First-principles data

ωB97X-D3(BJ) gives gaseous BCl2(acac) (name: (acetylacetonato)dichloroborane) a shortest central atom–ligand distance d(B–Cl) of 1.809 angstrom, a longest B–Cl distance from the central atom to a ligand of 1.840 angstrom, a distance between the central B atom and a coordinating O atom of 1.498 angstrom, a ∠Cl–B–Cl of 114 deg, a θ_min(Cl–B–O) of 108 deg and a largest Cl–B–O bond angle of 109 deg.
PBE0-D3(BJ) predicts that gaseous BCl2(dmp) (dmp: 3-dimethylaminopropyl) has a shortest B–Cl bond distance between the central atom and a ligand of 1.839 angstrom, a longest center-to-ligand B-Cl distance of 1.861 angstrom, a B-C internuclear separation (center-ligand) of 1.603 angstrom, a B-N internuclear separation (center-ligand) of 1.652 angstrom, an intrinsic atomic orbital charge on the central B of 0.15 e and a QTAIM charge on the central B of 1.99 e.
ωB97X-D3(BJ) gives gaseous BCl2Br⁺ (doublet, cation of: bromodichloroborane) a shortest central atom–ligand distance d(B–Cl) of 1.665 angstrom, a longest B–Cl distance from the central atom to a ligand of 1.727 angstrom, a B-Br internuclear distance of 1.963 angstrom, a θ_min(Br–B–Cl) of 98 deg, a largest Br–B–Cl bond angle of 128 deg and a ∠Cl–B–Cl of 134 deg.
ωB97X-D3(BJ) predicts that gaseous BCl3(SMe2)⁻ (doublet, in loosely held pieces, anion of: trichloro(dimethyl sulfide)boron) has a minimum B-Cl distance of 1.860 angstrom and a B-S internuclear distance of 1.891 angstrom.
ωB97X-D3(BJ) gives gaseous BCl3(py) (name: trichloro(pyridine)boron) a shortest central atom–ligand distance d(B–Cl) of 1.827 angstrom, a longest B–Cl distance from the central atom to a ligand of 1.835 angstrom, a B-N internuclear distance of 1.625 angstrom, a ∠Cl–B–Cl of 112 deg, a θ_min(Cl–B–N) of 106 deg and a largest Cl–B–N bond angle of 110 deg.
ωB97X-D3(BJ) predicts that gaseous BCl3(thf)⁻ (doublet, rearranged, anion of: trichloro(tetrahydrofuran)boron) has a minimum B-Cl distance of 1.864 angstrom and a B-O internuclear distance of 1.409 angstrom.
ωB97X-D3(BJ) predicts that gaseous BCl2(OH2)⁻ (singlet, in loosely held pieces, anion of: aquadichloroboron) has a minimum B-Cl distance of 1.863 angstrom and a B-O internuclear distance of 3.080 angstrom.
ωB97X-D3(BJ) predicts that gaseous BCl2(OSiMe3)⁺ (doublet, cation of: dichloro(trimethylsiloxy)borane) has a shortest central atom–ligand distance d(B–Cl) of 1.720 angstrom, a longest B–Cl distance from the central atom to a ligand of 1.751 angstrom, a B-O internuclear distance of 1.374 angstrom, a ∠Cl–B–Cl of 122 deg and a Cl–B–O angle of 119 deg.
ωB97X-D3(BJ) gives gaseous BCl2(OMe) (name: dichloro(methoxy)borane) a shortest central atom–ligand distance d(B–Cl) of 1.754 angstrom, a longest B–Cl distance from the central atom to a ligand of 1.764 angstrom, a B-O internuclear distance of 1.336 angstrom, a ∠Cl–B–Cl of 119 deg, a θ_min(Cl–B–O) of 119 deg and a largest Cl–B–O bond angle of 122 deg.
ωB97X-D3(BJ) gives gaseous BCl2(NMe3)⁻ (singlet, in loosely held pieces, anion of: dichloro(trimethylamine)boron) a minimum B-Cl distance of 1.886 angstrom and a B-N internuclear distance of 4.465 angstrom.